Compound	Symmetry	Functional	Remark	Energy of mixing from In2Ga2SSe3 and In2Ga2STe3 in the Pm structure [meV/atom]
In2Ga2STeSe2	Pm	HISS	doubtful: it includes the strain energy of another functional's geometry	7.341